DFT results

a-Al₀.₆₆Na₀.₃₄O₁.₁₆ was studied in r2SCAN+rVV10 (remark: a learned potential made the glass), where its mass density equals 2.674 g/cc, its E equals 88.643 GPa, its average cation CN equals 4.475, its average nearest-neighbor bond length equals 2.022 Å and its ΔEf equals -2.932 eV per atom.
Within r2SCAN+rVV10, a-Zr₀.₅₈La₀.₂₅Hf₀.₁₇O₁.₈₇₅ (remark: a learned potential made the glass) is found to have a mass density of 6.25 g/cc.
Within r2SCAN+rVV10, amorphous Ta51Zr26Ti23 oxide (remark: a learned potential made the glass) is found to have a mass density of 6.217 g/cc, an E of 97.129 GPa, an average cation CN of 5.743, an average nearest-neighbor bond length of 1.996 Å and a ΔEf of -3.222 eV per atom.
amorphous Ta50Bi45Ge5 oxide was studied in r2SCAN+rVV10 (remark: a learned potential made the glass), where its mass density equals 7.97 g/cc.